ωB97M-V//r2SCAN+rVV10 gives the reaction Ge(hfac)3* + Hhfac(g) → Ge(hfac)4* + H* (on O) at a top Ge atom (originally bonded to 5 O) on bare r-GeO2(110) (r = rutile) (in-plane supercell area: 1.43 nm2) (remark: not checked against measurements; a state may be metastable; crowded by its periodic images; sensitive to the slab's thickness) an energy change on ligand uptake of -0.26 eV.

ωB97M-V//r2SCAN+rVV10 gives the reaction Hf* + F* + CH4(g) → Hf(CH3)* + HF(g) at a top Hf atom (originally bonded to 6 F) on (-111) HfF4 (in-plane supercell area: 1.78 nm2) (remark: not checked against measurements) an energy change on ligand uptake of 2.32 eV.

r2SCAN+rVV10 gives the reaction Al(NH2)* + F* + NH3(g) → Al(NH2)2* + HF(g) at a top Al atom (originally bonded to 6 F) on α-AlF3(01-12) at its sixfold site (1.92 nm² cell) (remark: not checked against measurements) an energy change on ligand uptake of 0.57 eV.

RPBE//r2SCAN+rVV10 predicts that the reaction Zr(NMe2)2* + F* + Ga(NMe2)3(g) → Zr(NMe2)3* + GaF(NMe2)2(g) at the added Zr atom (originally bonded to 6 F) on β-ZrF4(100) with one added ZrF4 unit (1.54 nm² cell) (remark: not checked against measurements; a state may be metastable) has an energy change on ligand uptake of 0.19 eV.